Simulation summary

| Formula | Symmetry | Case | Method | Remark | Result |
|---|---|---|---|---|---|
| trigonal In2GaSbAs2 | P3m1, #156 | - | PW91 | - | density of states within about 0.2 eV of the Fermi energy 0.067 states/eV per atom |
| tetragonal ditantalum silicide | I4/mcm, #140 | (101) surface, 9.8 Å film | r²SCAN | - | density of states within about 0.2 eV of the Fermi energy 0.757 states/eV per atom |
| tetragonal SrSnP | P4/nmm, #129 | - | r²SCAN | - | density of states within about 0.2 eV of the Fermi energy 0.263 states/eV per atom |
| orthorhombic AuCuSn8 | C222, #21 | (010) surface, 17.4 Å film | PW91 | doubtful | density of states within about 0.2 eV of the Fermi energy 0.492 states/eV per atom |
| NbRh | - | (110)-oriented slab, about 8 Å thick, with Ir for the outermost Rh | LDA | - | density of states within about 0.2 eV of the Fermi energy 1.153 states/eV per atom |
| cuprostibite (dicopper antimonide) | - | (001) surface, 6.2 Å film | PBE | doubtful | density of states within about 0.2 eV of the Fermi energy 0.375 states/eV per atom |
| RuPt4 | - | (001)-oriented slab, about 14 Å thick ({110} on the underlying cubic axes), with Au for the outermost Pt | PBEsol | - | density of states within about 0.2 eV of the Fermi energy 1.229 states/eV per atom |
| trigonal TaNb2C3 | P-3m1, #164 | - | PBE | - | density of states within about 0.2 eV of the Fermi energy 0.329 states/eV per atom |
| orthorhombic dinickel silicide | - | (010) surface, 7.4 Å film | PBEsol | - | density of states within about 0.2 eV of the Fermi energy 0.569 states/eV per atom |
| tetragonal Fe2CoNi | P4/mmm, #123 | (110) surface, 6.8 Å film | vdW-DF-C09 | - | density of states within about 0.2 eV of the Fermi energy 1.263 states/eV per atom; degree of spin polarisation around EF -26.12 %; highest spin moment of any atom 2.811 Bohr magnetons |
| orthorhombic Ti2CrN3 | Immm, #71 | - | PW91 | - | density of states within about 0.2 eV of the Fermi energy 0.371 states/eV per atom; degree of spin polarisation around EF -14.69 %; highest spin moment of any atom 2.215 Bohr magnetons |
| monoclinic NiAgCu4 | Cm, #8 | (010) surface, 3.7 Å film | RPBE | doubtful | density of states within about 0.2 eV of the Fermi energy 0.449 states/eV per atom |
| tetragonal W4BO | I-4m2, #119 | - | PBE | - | density of states within about 0.2 eV of the Fermi energy 0.457 states/eV per atom |
| rhombohedral zirconium monobromide | R-3m, #166 | - | rev-vdW-DF2 | doubtful | density of states within about 0.2 eV of the Fermi energy 0.181 states/eV per atom |
| NbMoS4 | C2/m | sheet, 2 layers | PBE+D3(BJ) | - | density of states within about 0.2 eV of the Fermi energy 0.516 states/eV per atom |
| hexagonal tantalum phosphide | P-6m2, #187 | (11-20) surface, 9.9 Å film | RPBE | - | density of states within about 0.2 eV of the Fermi energy 0.460 states/eV per atom |
| CoCuSi2 | - | (010)-oriented slab, about 12 Å thick (on the ordered crystal's own axes), with Pd for the outermost Cu | LDA | - | density of states within about 0.2 eV of the Fermi energy 0.422 states/eV per atom |
| TaC | - | (110) film, about 8 Å thick, with Hf for the outermost Ta | PBEsol | doubtful | density of states within about 0.2 eV of the Fermi energy 0.438 states/eV per atom |
| orthorhombic Y2AlSi2 | Immm, #71 | (100) surface, 8.1 Å film | PBE | doubtful | density of states within about 0.2 eV of the Fermi energy 0.628 states/eV per atom |
| tetragonal SrCu2Sb2 | P4/nmm, #129 | (100) surface, 4.5 Å film | optB88-vdW | - | density of states within about 0.2 eV of the Fermi energy 0.428 states/eV per atom |
| tetragonal ordered W0.5Mo0.5Si2 | I4_1/amd, #141 | (001) surface, 7.8 Å film | PBE | - | density of states within about 0.2 eV of the Fermi energy 0.467 states/eV per atom |
| orthorhombic AuGa | Pnma, #62 | (010) surface, 5.6 Å film | PBE | doubtful | density of states within about 0.2 eV of the Fermi energy 0.317 states/eV per atom |
| monoclinic NiAg2Cu3 | C2/m, #12 | (100) surface, 8.0 Å film | PBEsol | - | density of states within about 0.2 eV of the Fermi energy 0.540 states/eV per atom |
| orthorhombic ordered Ta0.5Nb0.5P | Pmm2, #25 | (010) surface, 11.6 Å film | r²SCAN | - | density of states within about 0.2 eV of the Fermi energy 0.420 states/eV per atom |